Calculated properties

| crystal | space group | system | method | result |
|---|---|---|---|---|
| orthorhombic Ni$_4$Co$_2$FeMn | No. 25 | +1% [100] uniaxial strain | GGA-PBE | theoretical band gap E$_g$ 0.0 eV |
| cubic Ir$_2$Sb | No. 225 | - | GGA-PBE | wavenumber of the lowest-lying optical phonon at the Brillouin zone centre (negative if imaginary) 150.8 cm-1 |
| rhombohedral Sc$_5$Y$_2$N$_7$ | No. 166 | ε$_{biax}$ = -1.5% in the (0001) plane | PET-OMAD-S (machine-learned potential) | average volume per atom 12 Å^3/atom |
| WC-type NbN | - | ε$_{biax}$ = -3% in the (0001) plane | r²SCAN | strain component in the direction normal to (0001) 1.130 % |